First-principles data

The reaction GeH3C4H9(g) → GeH2C4H9* + H* (dissociative adsorption; GeH2C4H9 goes to the Si adatom and H to the Si rest atom) at an adatom and the nearest rest atom (bare Si and bare Si) on clean (111) surface of silicon in its 2×2 adatom reconstruction (periodic surface cell, 1.54 nm²) was studied in r2SCAN+rVV10, where its ZPE correction to the activation barrier, relative to the adsorbed state equals -0.07 eV, its difference in zero-point energy between the transition state and the separated reactants equals -0.09 eV, its ZPE(adsorbed state before reaction) − ZPE(separated reactants) equals -0.02 eV and its zero-point energy correction to the reaction energy from the separated reactants to the product equals 0.04 eV.

Within r2SCAN+rVV10, the etch step (*CH2)SiF(CH3)2 + HF(g) + H2O(g) → *CH3 + H2O(g) + SiF2(CH3)2(g) (HF breaking the last Si-C back bond, with H2O as the proton's relay) on α-cristobalite SiO2(101) surface with 4.9 single silanols/nm² (supercell cross-section 1.63 nm²) is found to have a zero-point energy correction to the barrier relative to the adsorbed reactant of -0.08 eV, a zero-point correction to the barrier measured from the separated reactants of 0.11 eV, a ΔE_ZPE (coadsorption of both molecules, before reaction) of 0.19 eV and a ΔZPE of reaction (isolated reactants to isolated products) of 0.07 eV.

The etch step CH3Cl(g) → CH3 (on 1 O) + Cl (on 1 Al), with the surface's O-Al and O-Al formed, and O-Al parted (CH3Cl breaking its C-Cl bond) on Al2O3 (amorphous, clean surface) (supercell cross-section 1.11 nm²) was studied in r2SCAN+rVV10 (remark: one patch of a glass that a learned potential made), where its zero-point energy correction to the barrier relative to the adsorbed reactant equals -0.06 eV, its zero-point correction to the barrier measured from the separated reactants equals -0.01 eV, its ΔE_ZPE of adsorption into the pre-reaction state equals 0.04 eV and its ZPE correction to the reaction energy (separated reactants → product) equals 0.05 eV.

The reaction CCl4(g) → CCl3* + Cl* (dissociative adsorption; CCl3 goes to the As atom and Cl to the Ga atom) at the two atoms of one dimer (bare Ga and bare As) on clean GaAs(001)-c(4×4)α (the dimer is the middle one of its block, 1.28 nm² cell) was studied in r2SCAN+rVV10, where its ZPE correction to the activation barrier, relative to the adsorbed state equals -0.03 eV, its difference in zero-point energy between the transition state and the separated reactants equals -0.01 eV, its ZPE(adsorbed state before reaction) − ZPE(separated reactants) equals 0.01 eV and its zero-point energy correction to the reaction energy from the separated reactants to the product equals 0.01 eV.